DFT results

Q: What does r2SCAN+U give for Pb4Fe3O8Cl in P4/mmm?
A: The average electron effective mass is 2.50 m0.